α-cristobalite SiO2(101) with 4.9 single silanols per nm², reaction O-H* + SiMe3Cl + H2O → O-SiMe3* + HCl + H2O (first ligand exchange), 1.63 nm² cell by rev-vdW-DF2//r²SCAN+rVV10 (remark: not checked against measurements) => co-adsorption energy of both molecules before reaction (negative if bound) -1.19 eV, reaction energy (from the separated reactants to the separated products) -0.21 eV, reaction energy (from the separated reactants to the separated products, at the best site found) -0.27 eV, reaction energy (from the separated reactants to the adsorbed products, before desorption) -0.98 eV, desorption energy of both gaseous products 0.77 eV